formula & space group & functional & bulk modulus K [GPa] \\
\hline
cubic Hf$_3$Pb & Pm$\bar{3}$m, No. 221 & optB88-vdW & 103 \\